Simulation summary

Calculations on C14 FeBe2 [P63/mmc] with r²SCAN yield a bulk modulus K of 154 GPa.

Calculations on Hg₂SnS₂Br₂ [P2₁/c] with r²SCAN+rVV10 yield a mass density of 6.34 g cm⁻³, an energy above the lowest-energy combination of other phases of 8 meV atom⁻¹ and an energy of cohesion of 2.51 eV/atom.

Calculations on Ta₃Ru₅B₂ [P4/mbm] with GGA-PBEsol yield a total magnetic moment per atom of 0.0 μB per atom.

With the RPA on formation and cohesion (on r²SCAN's orbitals), we obtain for V₃N₂ [R3̄c] a formation energy from exact exchange plus RPA correlation (EXX+RPA) of -1.01 eV/atom.

With r²SCAN, we obtain for TmNi₂Si₂ [I4/mmm] a heat of formation of -0.9 eV/atom.

With r²SCAN, we obtain for Ag₈IrV₇F₄₈ [P1̄] (remark: the magnetic order is undecided) a largest local moment of 0.82 μ_B, a spontaneous magnetization of 0.03 T and an energetic preference for ferromagnetism over the lowest-lying alternative ordering of 0.0 meV per magnetic atom.

Calculations on Na₂Ni₃O₅ [P1̄] with r²SCAN+U+rVV10 yield a calculated bandgap of 0.1 eV.

Calculations on the point defect I_{S} in 2H-WS₂ with the study of a defect (r²SCAN+rVV10, against HSE06's band edges) yield a defect formation energy E_f (EF at midgap, most favorable chemical potentials) of 2.43 eV.

With r²SCAN, we obtain for Y2Fe2Si2B [Cm] a largest local moment of 1.68 μ_B, a spontaneous magnetization of 0.01 T and a modulus of the electron spin polarization P(EF) of 4 %.

Calculations on Y₂Pt₉Ge₃ [C2/c] with r²SCAN yield an average volume per atom of 17 Å3/atom.

With r²SCAN+rVV10, we obtain for MgPo [F4̄3m] a heat of formation of -0.7 eV/atom.

Calculations on KY₂CuS₄ [Cmcm] with r²SCAN yield a heat of formation of -1.9 eV/atom.